Computed values

An O atom (neighbours Ga at 1.85 Å (which has 4 O), Zn at 2.01 Å (4 O), Ga at 2.09 Å (5 O), Zn at 2.21 Å (5 O); 3.75 Å from the defect) at an O vacancy (charge 0; the missing O was bonded to 2 In and 1 Zn; nearest metals In at 1.8 Å, In at 1.8 Å, Zn at 2.9 Å, Zn at 3.4 Å and Ga at 3.6 Å) in amorphous InGaZnO4 (1 eV broadening, energy scale calibrated to ZnO's measured peak) was studied in r2SCAN with a full core hole (remark: not checked against measurements; a learned potential made the glass), where its peak cross-section of the O K-edge absorption (1st of 4 peaks) equals 1.09 Mb, its peak cross-section of the O K-edge absorption (2nd of 4 peaks) equals 0.89 Mb, its peak cross-section of the O K-edge absorption (3rd of 4 peaks) equals 0.94 Mb and its peak cross-section of the O K-edge absorption (4th of 4 peaks) equals 0.46 Mb.
Within RPBE//rev-vdW-DF2, the Si2H6 + Br → SiH3SiH2 + HBr reaction with all species adsorbed on W(110) (remark: not checked against measurements; an adsorbate has partly split) is found to have a reaction energy (each species adsorbed separately) of 2.04 eV.
The point defect Cu_Ir in Ir (space group Fm-3m) was studied in RPBE + defect scattering theory, where its residual resistivity in the dilute limit equals 3.60 μΩ cm per at.%.
Within DD-RSH-CAM, K on Si's site in α-Si3N4 (space group P31c) (on the 6c site with 4 N neighbours at a mean 1.74 Å) (remark: a charge may not be stable) is found to have a transition level above valence band (-1/-2) of 4.06 eV, a transition level below conduction band (-1/-2) of 3.19 eV, a transition level above valence band (-2/-3) of 4.14 eV and a transition level below conduction band (-2/-3) of 3.11 eV.